Computed values

1. Ag4HfTe4 [I-42m, no. 121]: r2SCAN and r2SCAN+rVV10 ordinary refractive index 2.801, index of refraction for c-polarized light 2.802
2. Ga5P3Se3 [Pmm2, no. 25]: DFT-r2SCAN n (E ∥ a) 2.864, index of refraction for b-polarized light 2.862, index of refraction for c-polarized light 2.856
3. InAl7N8 [Cm]: DFT-r2SCAN index of refraction for b-polarized light 2.107, n for E ∥ (θ = 3° from z, φ = 180° from x) 2.110, n for E ∥ (θ = 87° from z, φ = 0° from x) 2.148
4. chalcopyrite InLiSe2: r2SCAN and r2SCAN+rVV10 ordinary refractive index 2.293, index of refraction for c-polarized light 2.362 [experimental value: InLiSe2 (Pna21): refractive index = 2.2566 (single crystal, at 10000 nm, greatest principal value, as-grown crystal, n_Z), refractive index = 2.339 (single crystal, at 1000 nm, middle principal value, as-grown crystal, n_Y)]
5. ZnInGaTe2Se2 [P1]: DFT-r2SCAN n for E ∥ (θ = 82° from z, φ = 4° from x) 2.757, n for E ∥ (θ = 55° from z, φ = 100° from x) 2.766, n for E ∥ (θ = 36° from z, φ = −97° from x) 2.857
6. In3AlN4 [Cm]: DFT-r2SCAN n for E ∥ (θ = 35° from z, φ = 180° from x) 2.573, index of refraction for b-polarized light 2.595, n for E ∥ (θ = 55° from z, φ = 0° from x) 2.629
7. NbNi2ScSn2 [R3m, no. 160]: DFT-r2SCAN ordinary refractive index 4.623, index of refraction for c-polarized light 4.466
8. CdMoO6Te [P-421m, no. 113]: DFT-r2SCAN ordinary refractive index 2.197, index of refraction for c-polarized light 1.973
9. Ba3PSb2 [P-62m, no. 189]: r2SCAN and r2SCAN+rVV10 ordinary refractive index 2.588, index of refraction for c-polarized light 3.386
10. BeHg3S4 [I-42m, no. 121]: DFT-r2SCAN ordinary refractive index 2.834, index of refraction for c-polarized light 2.780
11. InS [R3m]: r2SCAN and r2SCAN+rVV10 ordinary refractive index 2.541, index of refraction for c-polarized light 2.417
12. B8O [Cm, no. 8]: DFT-r2SCAN n for E ∥ (θ = 18° from z, φ = 180° from x) 2.500, index of refraction for b-polarized light 2.528, n for E ∥ (θ = 72° from z, φ = 0° from x) 2.531